Computed values

LAK on r²SCAN geometries gives an In atom (neighbours O at 2.04, 2.07, 2.14, 2.16 and 2.30 Å; nearest metal Ga at 2.99 Å; 3.68 Å from the defect) at an O vacancy holding one H (charge 0; as H on metal; the missing O was bonded to 2 In and 1 Ga; nearest metals Ga at 1.7 Å, In at 2.7 Å, Zn at 3.3 Å, Ga at 3.3 Å and In at 3.4 Å) in amorphous InGaZnO4 of low density (4.75 g/cm³) (remark: a learned potential made the glass) an integrated s spin density within the atom's PAW sphere of 0.002 electrons, a p-electron spin moment of the atom within its PAW sphere of 0.001 electrons and a d component of the site-projected spin magnetisation (PAW sphere) of 0.000 electrons.